DFT results

Formula  System  Method  Remark  H2O adsorption energy per pair of charges placed on the faces, relative to the clean slab (negative if exothermic) [eV]
slab model of the orthorhombic Pca21 ZrO2 (001) surface (free-standing, 6 cation layers)  polar axis [001], adsorbed species: OH⁻ (positive face) and H⁺ (negative face), 1 each per 27 Å²  HSE06 on r2SCAN+rVV10 geometries  not checked against measurements; rough, as the bare film leaves this phase  -0.338